Simulation summary

formula  space group  method  mean distance from Ca to its 6 nearest neighbours [Å]  mean distance from Sr to its 6 nearest neighbours [Å]
SrCaYAgSe4  P2/m  HSE06 hybrid DFT  2.966  3.081